Simulation summary

* Cu2CdO4 in I4_1/a, +3% biaxial strain in the (001) plane: PBEsol volume 11.0 Å³ per atom
* BaPdRhGe2 in F222, F222 order: MACE-MPA-0 (machine-learned potential) volume 22.5 Å³ per atom